Simulation summary

MACE-MPA-0 (machine-learned potential) run on Ta3WTi2C6 (P-3m1), -1% uniaxial strain along [11-20] finished: V/N = 10.7 Å³/atom